{"formula": "amorphous HfO2 surface with an OH density of 6.7 nm⁻²", "case": "reaction O-H* + HfCl4 → O-HfCl3* + HCl at a full inhibitor layer of trichloro(propyl)silane (bound by Si(nPr)Cl3 + H* → SiC3H7Cl2* + HCl; 2.5 per nm²), less one molecule per cell,, 1.19 nm² of surface per supercell", "xc": "HSE06-D3(BJ)//r²SCAN+rVV10", "remark": "not checked against measurements; one patch of a glass that a learned potential made", "transition-state level, with the zero of energy at the separated reactants [eV]": -1.15, "activation energy from the adsorbed state [eV]": 0.99, "shift of the transition-state energy by the inhibitor, inhibited less uninhibited surface, each at its best site [eV]": 0.62, "ΔE, separated reactants → adsorbed products [eV]": -1.48, "E(separated products) − E(separated reactants) [eV]": -1.16}
{"formula": "clean W(110)", "case": "reaction C2H5S2* → C2H5S* + S* at a full inhibitor layer of 1,2-ethanedithiol (bound by ethanedithiol → C2H5S2* + ½ H2; 3.4 per nm²), 1.48 nm² of surface per supercell", "xc": "rev-vdW-DF2//r²SCAN+rVV10", "remark": "r2SCAN+rVV10 missed its lab check on layers' densities and losses; the products may lie far above their lowest places", "ΔE_rxn to the adsorbed products [eV]": -0.72}
{"formula": "pristine (100) surface of TiN", "case": "reaction TiI4 → TiI3* + I* at a full inhibitor layer of butanethiol (bound by BuSH → C4H9S* + ½ H2; 5.6 per nm²), 1.78 nm² of surface per supercell", "xc": "optB88-vdW//r²SCAN+rVV10", "remark": "not checked against measurements; from a constrained structure, not a true saddle; its electronic state is in doubt; the inhibitors move aside, over an unknown barrier; the reference layer relaxed to a lower form", "transition-state level, with the zero of energy at the separated reactants [eV]": 3.06, "activation energy from the adsorbed state [eV]": 3.65, "shift of the transition-state energy by the inhibitor, inhibited less uninhibited surface, each at its best site [eV]": 6.36}
{"formula": "amorphous SiO2 with 4.1 OH per nm²", "case": "reaction Ru(tmm)(CO)3 → Ru(tmm)(CO)2* + CO (Ru(tmm)(CO)3 = tricarbonyl(trimethylenemethane)ruthenium) at a full inhibitor layer of phenylphosphonic acid (bound by PhPO3H2 + OH* → PC6H6O3* + H2O; 3.4 per nm²), less one molecule per cell,, 1.45 nm² cell, gas at 10 Pa", "xc": "transition-state theory on r²SCAN+rVV10", "remark": "not checked against measurements; a higher saddle may lie on the way; an upper limit; assumes that the by-product leaves freely; from a constrained structure, not a true saddle; one patch of a glass that a learned potential made; the constraint may raise the top; the final products' energy is unknown; the slab has a lower form; with estimated vibrations", "log10 of the net rate per site in s⁻¹ at 150 °C, ignoring competing reactions": -31.0, "log10 of the net rate per site in s⁻¹ at 250 °C, ignoring competing reactions": -25.4, "log10 of the net rate per site in s⁻¹ at 350 °C, ignoring competing reactions": -21.6}